ZnGeHfSnO₆ (R3, #146) was studied in DFT (LDA) (remark: doubtful: the cell and its end members may not have kept one structure), where its formation energy referenced to the R3 phases of ZnGeSn₂O₆ and ZnGeHf₂O₆ equals 8.881 meV per atom.